Simulation summary

| formula | space group | system | method | result |
|---|---|---|---|---|
| Cd4SeS3 | P-43m | - | DFT-PBEsol | linear birefringence (e-ray index minus o-ray index) 0.000 |
| orthorhombic BaAg₂HfSe₄(001) surface | I222 | 4.2 Å thick film | GW (G0W0 from r²SCAN) | calculated band gap 4.65 eV |